Computed values

According to r²SCAN + one-dimensional multiphonon theory with HSE06 coupling, a Mn atom occupying an Al lattice site in alpha-aluminum(III) oxide (spin magnetic moments of 3 and 4 μB in charge states +1 and 0, respectively) (remark: a lower electronic state was found; depends on where the coupling is taken; such values missed their lab check badly, and real capture can be far faster) has a direct multiphonon hole capture cross-section at 300 K, charge state 0 of 4.8e-20 cm².